Calculated properties

Calculations on the junction between β-(Al$_{0.125}$Ga$_{0.875}$)$_{2}$O$_{3}$ and β-Al$_{1.25}$In$_{0.25}$Ga$_{0.5}$O$_{3}$, coherently strained to (001)-oriented β-Ga$_{2}$O$_{3}$ with a dielectric-dependent hybrid + spin-orbit coupling yield a band offset CBM(β-Al1.25In0.25Ga0.5O3) − CBM(β-(Al0.125Ga0.875)2O3) of 0.473 eV, a calculated bandgap of β-(Al0.125Ga0.875)2O3 of 5.231 eV and a calculated bandgap of β-Al$_{1.25}$In$_{0.25}$Ga$_{0.5}$O$_{3}$ of 5.923 eV.

Calculations on tetragonal AgAlS$_{2}$(103) covered by tetragonal AgInS$_{2}$(103) with DFT-HSE06 (remark: not checked against measurements) yield a band offset VBM(AgInS$_{2}$) − VBM(AgAlS$_{2}$) of 0.33 eV and a band offset CBM(AgInS$_{2}$) − CBM(AgAlS$_{2}$) of -1.40 eV.